First-principles data

With PBEsol, we obtain for the (10-10) face of Y₃NiIn₅ in P-62m (t_film = 6.4 Å) (remark: doubtful) a N(E) within ~0.2 eV of EF of 0.933 states/eV per atom.
With MEAM (force field), we obtain for V₁₀Co in C2/m an average volume per atom of 13.4 Å³ per atom.
Calculations on Sr₂PdCuAs₂ in Amm2 with PET-OMat-S (machine-learned potential) yield an average volume per atom of 23.6 Å³ per atom.
With r²SCAN+rVV10+SOC, we obtain for cadmium at the indium position (site 3 of 3) in Ba₂Mg₃In₄Al in P-4m2 (on 1 of 16 sublattice sites) a N(E) within ~0.4 eV of EF of 0.424 states/eV per atom.
Calculations on the (001) surface of IrB in Pnma (8.1 Å film) with PET-MAD-S 1.6 (machine-learned potential) yield a surface energy per unit area of 2.71 J/m^2.
Calculations on Cd substituting for Ag in MgAg2In in Fm-3m (1 in 16) with OFR2 (remark: doubtful: it includes the strain energy of another functional's geometry) yield a ΔE_sub of 0.55 eV.
With HSE06, we obtain for Sb substituting for Te in Sn2SSe2Te in C2/m (1 in 4) (remark: doubtful: it includes the strain energy of another functional's geometry) a ΔE_sub of 1.39 eV.
With OFR2, we obtain for a neutral Ir-on-Ta antisite in ZrTa2Ir9 in P4/mmm (24-atom cell) a N(E) within ~0.4 eV of EF of 0.642 states/eV per atom.
With AM05, we obtain for W₂TiVO₈ in Imm2 (remark: doubtful: it includes the strain energy of another functional's geometry) a formation enthalpy of -2.34 eV atom⁻¹.
Calculations on K₄Re₂OCl₁₀ in Fmmm with HSE06 (remark: not the ground state; doubtful: differences from other cells or methods may come from unequal k-meshes, smearings or other settings) yield a maximum site-projected spin moment of 0.497 Bohr magnetons.
With LDA, we obtain for a neutral vacant chlorine site (site 3 of 3) in a sheet of Nb₃TeCl₇ (33-atom host supercell) (remark: doubtful) an E_vac − E_CBM of 5.00 eV.
Calculations on a neutral gallium-on-silicon antisite (site 2 of 2) in CuGaSi₂O₆ in R3 (pure-element reservoirs, 40-atom supercell) with PBEsol yield a defect formation enthalpy ΔHf of 2.17 eV.
Calculations on BaIrIn₂ in R3m with r²SCAN+D3(BJ)-ATM yield a N(E) within ~0.4 eV of EF of 0.528 states/eV per atom.
With HSE06+D3(BJ), we obtain for chlorine at the bromine position in YbOBr in P4/nmm (on 1 of 8 sublattice sites) (remark: doubtful: it includes the strain energy of another functional's geometry) a ΔE_sub of -0.17 eV.
Calculations on a neutral lead-on-sulfur antisite (site 3 of 5) in Pb₃Cd₃S₅Se in P1 (pure-element reservoirs, 24-atom supercell) with LDA (remark: doubtful: it includes the strain energy of another functional's geometry) yield a defect formation enthalpy ΔHf of 2.78 eV.
With HSE06+D3(BJ), we obtain for a neutral bismuth-on-selenium antisite (next to 6 Ba) in Ba₂Bi₂Se₅ in P-3m1 (36-atom host supercell) (remark: doubtful: differences from other cells or methods may come from unequal k-meshes, smearings or other settings) a maximum site-projected spin moment of 0.378 Bohr magnetons.
Calculations on the (010) face of YPt₂In in P2₁/m (t_film = 6.5 Å) with HSE06 yield a theoretical band gap of 0.00 eV.
With r2SCAN, we obtain for a neutral vacant carbon site in Ge₃Si₂C in P3m1 (24-atom host supercell) a mean radial displacement of the defect's first coordination shell (positive outward) of -0.226 Å and a maximum atomic displacement in the host lattice of 1.539 Å.
With PBEsol+D3(BJ), we obtain for BeZnSn₂As₄ in I-4 a hole effective mass mh* harmonically averaged over directions of 0.074 m_e.
Calculations on β′-LiNiPO₄ with PBEsol+DMFT yield a largest persistent d-electron local moment in the paramagnet of 1.887 Bohr magnetons and a largest instantaneous d-shell moment m_inst of 1.916 Bohr magnetons.
With PBEsol, we obtain for a neutral silver-on-aluminum antisite in ordered Ag₃Ga₀.₅Al₀.₅ in P4/mmm (32-atom host supercell) a N(E) within ~0.4 eV of EF of 0.282 states/eV per atom.
Calculations on a neutral Se-on-As antisite in Ba4AsSe2 in P21/m (28-atom cell) with r2SCAN yield a N(E) within ~0.4 eV of EF of 0.581 states/eV per atom.
With HLE16, we obtain for a neutral As vacancy (site 4 of 7) in Al6BAs7 in R3m (56-atom cell) (remark: doubtful) a total spin magnetic moment of the cell of 1.003 Bohr magnetons.
Calculations on MgHf2C in R3m with HISS yield a N(E) within ~0.4 eV of EF of 0.433 states/eV per atom.